Computed values

## K2SiCl6 (Fm-3m, no. 225)
PET-OMat-S (machine-learned potential) results
remark: without LO-TO splitting
highest optical phonon frequency at Γ: 397 1/cm

## SbGa3P4 (P3m1, no. 156)
GFN1-xTB (tight binding) results
remark: without LO-TO splitting
highest optical phonon frequency at Γ: 342 1/cm

## Li2AgCl3 (Immm, no. 71)
PET-MAD-S 1.6 (machine-learned potential) results
remark: without LO-TO splitting
highest optical phonon frequency at Γ: 388 1/cm

## Sn5Si3 (Cm)
GGA-PBEsol results
remark: without LO-TO splitting
highest optical phonon frequency at Γ: 340 1/cm